{"formula": "Te(1 1 0)", "sg": "No. 12", "case": "top layer Te, then Te and Te and, on the other side, top layer Te, then Te", "xc": "r2SCAN+rVV10", "mean tensile surface stress averaged over directions [N/m]": 0.1}
{"formula": "bismuth copper palladium selenide (BiCuPdSe3)", "sg": "No. 19", "case": "selenium self-interstitial (Se_i), at the allowed chemical potentials that minimize its formation energy", "xc": "r2SCAN with HSE06 band edges", "formation energy with Fermi level in mid gap [eV]": 1.89}
{"formula": "Ag2SiSe3", "sg": "No. 14", "case": "vacant silver site (Vac_Ag), lattice site 4e (0.27, 0.54, 0.76), growth environment where the defect forms most readily", "xc": "r2SCAN with HSE06 band edges", "formation energy with Fermi level at valence band top (charge 0) [eV]": 0.68, "formation energy with Fermi level at valence band top (charge -1) [eV]": 0.81}
{"formula": "YCu4Au", "sg": "F-43m", "case": "(110) surface, ending in half a plane of Cu over YCu2Au", "xc": "r2SCAN", "surface energy [J/m2]": 1.6}
{"formula": "CaMg3(CO3)4", "sg": "R32", "case": "F on O's site, site 9e at 0.86 0 0.5", "xc": "r2SCAN with HSE06 band edges", "zero phonon line (hole capture at charge 0) [eV]": 3.81, "relaxation energy (hole capture at charge 0) [eV]": 2.65, "mean phonon energy (hole capture at charge 0) [meV]": 76, "lower bound on the Huang Rhys factor (hole capture at charge 0)": 34.6, "classical barrier to nonradiative capture (hole capture at charge 0) [eV]": 0.13, "emission peak if radiative (hole capture at charge 0) [eV]": 1.16}
{"formula": "Sr6ScGaB6O18(11-20)", "sg": "No. 148", "case": "top layer SrO, then Sr", "xc": "r2SCAN", "outer atoms move out from slab middle (Sr) [Å]": -0.21, "outer atoms move out from slab middle (O) [Å]": 0.01}
{"formula": "copper aluminum bromide (CuAlBr4)", "sg": "No. 112", "case": "vacant copper site (Vac_Cu), equilibrated with the crystal's decomposition phases", "xc": "r2SCAN+rVV10 with HSE06 band edges", "remark": "further charges may be stable", "formation energy with Fermi level at valence band top (charge 0) [eV]": 0.55, "formation energy with Fermi level at valence band top (charge -1) [eV]": 1.49}
{"formula": "strontium iron ruthenium oxide (Sr3Fe2RuO9)", "sg": "No. 164", "xc": "r2SCAN+U", "net moment [μB/atom]": 0.4}
{"formula": "Ba2H3Br(10-10)", "sg": "No. 164", "case": "top layer a half layer of HBr, then BaH, from the bulk band edges", "xc": "HSE06", "ionization energy [eV]": 4.7}
{"formula": "strontium titanium oxide (SrTiO3)", "sg": "No. 99", "case": "strontium self-interstitial (Sr_i), at the allowed chemical potentials that minimize its formation energy", "xc": "r2SCAN with HSE06 band edges", "remark": "further charges may be stable; By its imaginary polar vibration the perfect crystal would distort at 0 K, and these numbers are for the undistorted form", "formation energy with Fermi level in mid gap [eV]": 3.41}
{"formula": "polar orthorhombic ZrO2", "case": "carbon substitutional on oxygen (C_O), at (0.13, 0.43, 0.36), Wyckoff 4a", "xc": "r2SCAN with HSE06 band edges", "remark": "further charges may be stable", "zero phonon line (electron capture at charge +3) [eV]": 2.84, "relaxation energy (electron capture at charge +3) [eV]": 1.11, "mean phonon energy (electron capture at charge +3) [meV]": 68, "lower bound on the Huang Rhys factor (electron capture at charge +3)": 16.3, "classical barrier to nonradiative capture (electron capture at charge +3) [eV]": 0.67, "emission peak if radiative (electron capture at charge +3) [eV]": 1.73}
{"formula": "Bi3Ga5O12", "sg": "Ia-3d", "case": "V on Ga's site, site 24d at 0.38 0 0.25", "xc": "r2SCAN with HSE06 band edges", "remark": "further charges may be stable", "unpaired electrons (charge +2)": 0.00, "unpaired electrons (charge +1)": 1, "unpaired electrons (charge 0)": 2}
{"formula": "TaI2Cl3", "sg": "No. 2", "xc": "r2SCAN+rVV10", "energy above hull [meV/atom]": 15, "cohesive energy [eV/atom]": 3.72, "density [g/cm³]": 4.64, "formation energy with spin-orbit coupling [eV/atom]": -1.184}
{"formula": "AgBS2", "sg": "No. 161", "case": "sulfur self-interstitial (S_i), at the allowed chemical potentials that minimize its formation energy", "xc": "r2SCAN with HSE06 band edges", "remark": "further charges may be stable", "formation energy with Fermi level in mid gap [eV]": 0.92}
{"formula": "gadolinium manganese iodide (Gd3MnI3)", "sg": "No. 11", "case": "(1 0 -1) facet, top layer I, then I and Gd", "xc": "r2SCAN+rVV10", "surface energy [J/m2]": 0.3}
{"formula": "zinc beryllium telluride (Zn3BeTe4)", "sg": "No. 121", "case": "(1 1 0) facet, top layer ZnBeTe2, then Te, from the bulk band edges", "xc": "HSE06", "electron affinity [eV]": 2.9}
{"formula": "lithium barium iron nitride (LiBa2Fe2N3)", "sg": "No. 15", "case": "(1 1 0) facet, top layer N, then Fe, from the bulk band edges", "xc": "HSE06", "electron affinity [eV]": 1.0}
{"formula": "lanthanum scandium magnesium oxide (La2ScMgO)", "sg": "No. 123", "case": "neutral vacant scandium site (Vac_Sc), Sc-rich", "xc": "r2SCAN", "unrelaxed formation energy [eV]": 2.03, "change of net moment [μB]": 0.0}
{"formula": "hafnium zirconium oxide (HfZrO4)", "sg": "No. 7", "case": "vacant oxygen site adjacent to a tantalum substitutional on hafnium (Vac_O–Ta_Hf), compositionally ordered alloy", "xc": "PBE0", "remark": "some electrons of Ta_Hf–v_O(-5) may be the host's own; Ta_Hf–v_O(-5) may not be converged", "transition level above valence band (-3/-5) [eV]": 5.92}
{"formula": "ZrCu", "sg": "P21/m", "case": "(010) surface, ending in ZrCu over ZrCu", "xc": "r2SCAN", "outer atoms move out from slab middle (Zr) [Å]": -0.19, "outer atoms move out from slab middle (Cu) [Å]": -0.01}
{"formula": "delafossite AgAlO2", "sg": "R-3m", "case": "O vacancy", "xc": "r2SCAN with HSE06 band edges", "remark": "further charges may be stable", "unpaired electrons (charge +2)": 0.00, "unpaired electrons (charge +1)": 1, "unpaired electrons (charge 0)": 0.00}
{"formula": "SnSrTeO6", "sg": "No. 149", "case": "tin on the tellurium site (Sn_Te)", "xc": "r2SCAN with HSE06 band edges", "remark": "further charges may be stable", "emission width at 300 K (electron capture at charge -1) [eV]": 0.66}
{"formula": "rubidium yttrium scandium telluride (Rb2YScTe4)", "sg": "No. 10", "case": "zirconium substitutional on scandium (Zr_Sc)", "xc": "r2SCAN+rVV10 with HSE06 band edges", "emission width at 300 K (hole capture at charge 0) [eV]": 0.27}
{"formula": "Sr3Te2S", "sg": "No. 139", "case": "strontium self-interstitial (Sr_i)", "xc": "r2SCAN+rVV10 with HSE06 band edges", "remark": "further charges may be stable", "unpaired electrons (charge +2)": 0.00, "unpaired electrons (charge +1)": 1}